Within r²SCAN, RbC2O2 [I4/mmm] is found to have a formation energy per atom of -1.07 eV atom⁻¹.
Y$_3$CuO$_6$ [C2/m, monoclinic] was studied in r2SCAN+rVV10, where its formation energy per atom equals -3.09 eV atom⁻¹.
Within r²SCAN, YbCu [Cmcm, orthorhombic] is found to have a formation energy per atom of -0.22 eV atom⁻¹.
BeH$_2$S$_2$ [Fdd2, orthorhombic] was studied in r²SCAN, where its ρ$_{calc}$ equals 1.76 g/cm^3, its energy above the convex hull of competing phases equals 18 meV/atom and its crystal binding energy relative to isolated atoms equals 3.45 eV atom⁻¹.
Within r²SCAN, Li$_3$Mg$_3$GaPb$_2$ [P-62m, hexagonal] is found to have a ρ$_{calc}$ of 5.06 g/cm^3, a crystal binding energy relative to isolated atoms of 2.30 eV atom⁻¹ and a D(E$_F$) of 0.291 per eV per atom.
Within an optimally tuned hybrid with spin-orbit coupling, Cs$_2$AgGaCl$_6$ [Fm-3m, cubic] is found to have a computed E$_g$ of 3.81 eV.
Experiment gives V2O5 (Pmmn) a refractive index of 2.42. Within r2SCAN, of the electrons alone, at long wavelengths, vanadium pentoxide [P1, triclinic] is found to have a real part of the refractive index of 2.381 and a n$_{max}$ − n$_{min}$ of 0.452.
Within HSE, Sc(CN$_2$)F [P4/mbm, tetragonal] is found to have a computed E$_g$ of 4.59 eV.
Ba$_5$CaC$_{12}$O$_{12}$N$_{12}$ [R32, rhombohedral] was studied in r2SCAN+rVV10, where its magnetic moment equals 0.00 Bohr magnetons per atom.
Within r²SCAN, BaNiSb [P-6m2] (remark: the magnetic order is undecided) is found to have a magnetic moment of 0.06 Bohr magnetons per atom.
Within r²SCAN, BaSrIn$_2$O$_5$ [P4/mmm, tetragonal] is found to have a volume of 15.6 Å3/atom.
Within r²SCAN, SrSnS$_2$ [R-3m, rhombohedral] is found to have a volume of 26.5 Å3/atom.
NaInH$_4$ [Cmcm, orthorhombic] was studied in r2SCAN+rVV10, where its magnetic moment equals 0.00 Bohr magnetons per atom.
tellurium dioxide [P2$_1$/c, monoclinic] was studied in optB86b-vdW, where its magnetic moment equals 0.00 Bohr magnetons per atom.
Within r2SCAN+rVV10, cesium tin chloride [R3m, rhombohedral] (remark: without LO-TO splitting) is found to have a highest optical phonon frequency at Γ of 116 1/cm.
Within phonons alone in r2SCAN, at 300 K, Sc$_2$RhIr [P4/mmm, tetragonal] is found to have a mean free path of conduction electrons at 300 K with the r2SCAN meta-GGA of 56.6 nm.
LaYRu$_4$B$_4$ [F222, orthorhombic] was studied in PBEsol, at 300 K with vibrations, where its vibrationally corrected PBEsol equilibrium volume at 300 K equals 14.53 Å3/atom.
TlPt$_2$Se$_3$ [P6$_3$mc, hexagonal] was studied in r²SCAN, where its ρ$_{calc}$ equals 9.40 g/cm^3, its energy above the convex hull of competing phases equals -59 meV/atom and its crystal binding energy relative to isolated atoms equals 4.03 eV atom⁻¹.
NbGaGe [Cmcm, orthorhombic] was studied in r²SCAN, where its resistivity ρ at 300 K equals 22.8 μΩ cm.
Ti$_2$B$_2$N [P-6m2, hexagonal] was studied in r²SCAN, where its ρ$_{calc}$ equals 4.89 g/cm^3, its energy above the convex hull of competing phases equals 66 meV/atom, its crystal binding energy relative to isolated atoms equals 6.69 eV atom⁻¹ and its D(E$_F$) equals 0.23 per eV per atom.
When LaGaO3 (orthorhombic perovskite, Pnma) is measured, the band gap is 4.4 eV. Within HSE, lanthanum gallate [Pm-3m, cubic] is found to have a computed E$_g$ of 4.74 eV.
η-Ti$_3$N$_2$ was studied in r2SCAN+rVV10, where its computed E$_g$ equals 0.00 eV.
CsNaLi$_3$Cl$_5$ [Pm, monoclinic] was studied in a learned potential, harmonic, on a structure that the potential relaxed and DFT didn't, where its minimum optical mode frequency at Γ from a machine-learning force field (MLFF, imaginary modes negative) equals 48 1/cm, its highest zone-centre mode wavenumber from an ML force field neglecting LO/TO splitting equals 424 1/cm, its minimum phonon frequency over cell-doubling q-points with a machine-learned interatomic potential (negative values denote imaginary frequencies) equals 24 1/cm, its frequency of the most unstable phonon mode with a machine-learned interatomic potential (negative, or 0 if all modes are stable) equals 0 1/cm, its highest phonon frequency from a machine-learned interatomic potential equals 460 1/cm and its mean phonon frequency ⟨ω⟩ (MLIP) equals 182 1/cm.
KSrSb [P4/nmm, tetragonal] was studied in r²SCAN (remark: without LO-TO splitting), where its highest optical phonon frequency at Γ equals 151 1/cm.